DFT results

| Compound | Space group | Case | Method | Remark | Result |
|---|---|---|---|---|---|
| Rb2AgVS4 | No. 70 | at T = 300 K | r2SCAN+rVV10 | - | percentage ratio of third-order to harmonic forces under classical thermal sampling 21; percent of heat-carrying phonon scattering due to four-phonon processes 29; off-diagonal contribution to lattice thermal conductivity in percent 32 |
| LaSb5O12 | R-3m | - | DFT-r2SCAN | - | centre of the most intense infrared absorption band 641 1/cm; integrated molar absorption coefficient of the strongest IR band 5011 km/mol; total IR intensity 14219 km/mol; largest ω_LO among the polar modes 812 1/cm |
| Th2Re2Si2C | No. 12 | - | r2SCAN with spin–orbit coupling | The undoped crystal's own electrons and holes change the coefficient by 10 μV/K or more up to 10²¹ per cm³ at 300 K, up to 10²¹ at 600 K and up to 10²¹ at 900 K, and the second set's often at heavier doping and lower temperature too. Those values, of which some even have their sign reversed, hang on the overlap, and on giving electrons and holes the same relaxation time. r2SCAN can close a real gap. HSE06 gives these bands no gap | thermopower S at 300 K (undoped, direction of third-highest electrical conductivity) 18 μV/K; thermopower S at 600 K (undoped, direction of third-highest electrical conductivity) 42 μV/K; thermopower S at 900 K (undoped, direction of third-highest electrical conductivity) 62 μV/K |
| BaMg4Si3 | No. 123 | - | r2SCAN with spin–orbit coupling | The undoped crystal's own electrons and holes change the coefficient by 10 μV/K or more up to 10²¹ per cm³ at 300 K, up to 10²¹ at 600 K and up to 10²¹ at 900 K, and the second set's often at heavier doping and lower temperature too. Those values hang on the overlap, and on giving electrons and holes the same relaxation time. r2SCAN can close a real gap. HSE06 gives these bands no gap | intrinsic electrical conductivity divided by the relaxation time at 300 K 35 ×10¹⁸ per Ω m s; intrinsic electrical conductivity divided by the relaxation time at 600 K 39 ×10¹⁸ per Ω m s; intrinsic electrical conductivity divided by the relaxation time at 900 K 45 ×10¹⁸ per Ω m s |